Q: What does r2SCAN give for Ge2Si3 (R3m)?
A: The hole eff. mass (directional harmonic avg.) is 0.164 m_0.

Task: estimate the LAK result for PNb2VO10 (Pm) (remark: doubtful).
Answer: hole eff. mass (directional harmonic avg.) 4.436 m_0

Q: What does r2SCAN+rVV10 give for TaVO5 (P21/m) (at 6 GPa)?
A: The hole eff. mass (directional harmonic avg.) is 2.412 m_0.

Task: estimate the rSCAN result for WMoSe2Te2 (Imm2) (+3% [001] uniaxial strain).
Answer: hole eff. mass (directional harmonic avg.) 1.043 m_0

Q: What does LDA give for AlBP2 (P3m1) (+2% isotropic strain within the (0001) plane)?
A: The hole eff. mass (directional harmonic avg.) is 0.416 m_0.

Q: What does BLYP give for rhombohedral BTO (R3m)?
A: The hole eff. mass (directional harmonic avg.) is 1.652 m_0.

Task: estimate the PBEsol result for InGa2Al2As5 (I-4m2) (+2% isotropic strain within the (001) plane).
Answer: hole eff. mass (directional harmonic avg.) 0.087 m_0, E(ε) − E(0) 5.493 meV atom⁻¹ and half-trace of the in-plane stress tensor (compression negative) 1.879 GPa

Task: estimate the revPBE result for Li4YTaO6 (C2) (remark: doubtful).
Answer: hole eff. mass (directional harmonic avg.) 1.828 m_0

Task: estimate the PBE result for LiPO2 (R-3m).
Answer: hole eff. mass (directional harmonic avg.) 1.026 m_0, G_H 54.17 GPa, Hill-averaged Young's modulus 139.3 GPa, elastic modulus C11 230.4 GPa and elastic modulus C12 86.36 GPa

Q: What does PBE give for Na2SO4 (Cmcm)?
A: The hole eff. mass (directional harmonic avg.) is 3.780 m_0.

Q: What does PBEsol give for B-Ta2O5 (C2/c)?
A: The hole eff. mass (directional harmonic avg.) is 3.811 m_0.

Task: estimate the PBEsol+U result for MgCoO2 (Pmn21) (remark: not the ground state; doubtful).
Answer: hole eff. mass (directional harmonic avg.) 1.153 m_0

Q: What does LDA give for tin monoxide (Cmc21) (at a pressure of 0.5 GPa)?
A: The hole eff. mass (directional harmonic avg.) is 0.905 m_0.

Task: estimate the LDA result for antifluorite sodium selenide (remark: doubtful).
Answer: hole eff. mass (directional harmonic avg.) 0.662 m_0

Task: estimate the PBE result for SiGe2N4 (P21/m) (+3% shear strain between [001] and [010]).
Answer: hole eff. mass (directional harmonic avg.) 1.390 m_0, E(ε) − E(0) 2.529 meV atom⁻¹ and shear stress 2.249 GPa

Q: What does PW91 give for aluminum oxide (P3121) (remark: doubtful)?
A: The hole eff. mass (directional harmonic avg.) is 4.878 m_0.